DFT results

According to PBEsol, Br substituting for S (next to 2 Ac and 1 Y) in Cs2AcYS4 in P2/m (1 in 16) (remark: doubtful) has a cell spin magnetic moment of 0.315 μB and a largest local spin magnetic moment μ_spin of 0.013 μB. At the HSE06 level, the (100) surface of Co2AgCu in I4/mmm (3.6 Å film) (remark: doubtful: the cells may be in different spin or electronic states, so their differences needn't come from the stated change) shows a largest local spin magnetic moment μ_spin of 2.198 μB. At the LAK level, Sb substituting for Mo in TaMoN in P4/nmm (1 in 8) (remark: doubtful: it includes the strain energy of another functional's geometry) shows an energy of substitution of 2.9 eV. According to PBEsol, substitutional bismuth on the silicon site (Bi_Si) in nickel monosilicide (NiSi) in Pmmn (1 in every 16 substituted) has a density of electronic states g(E) within roughly 0.4 eV on either side of the Fermi level of 0.355 states/eV per atom. According to HSE06, the (101) surface of SrGaAlSe4 in P4/nbm (12.0 Å film) has a surface energy per unit area of 0.6 J/m^2. According to TM, Ru5AuGa6 in Immm (remark: doubtful: it includes the strain energy of another functional's geometry) has a formation energy per atom of -0.4 eV atom⁻¹. At the HSE06 level, substitutional niobium on the platinum site (Nb_Pt) in 1T-platinum ditelluride (with 5.56% niobium) shows a density of electronic states g(E) within roughly 0.4 eV on either side of the Fermi level of 0.307 states/eV per atom. At the HISS level, Zr2Se (11-20) in P6_3/mmc (3.5 Å thick film) (remark: doubtful: it includes the strain energy of another functional's geometry) shows a surface energy per unit area of 1.5 J/m^2. According to r2SCAN, VZrCN (11-20) in R-3m (6.2 Å thick film) has a workfunction of 3.4 eV. At the rev-vdW-DF2 level, a 2D sheet of kaolinite (H4Al2Si2O9) (2 monolayers) shows an energy of cleavage of 0.8 J/m^2. According to r²SCAN+rVV10, Ag3Pd3Sn2 in Pmm2 has a density of electronic states g(E) within roughly 0.4 eV on either side of the Fermi level of 0.379 states/eV per atom. According to PBEsol, the (001) surface of Au6Ag5Cu in Immm (12.1 Å film) has a surface energy per unit area of 1.2 J/m^2.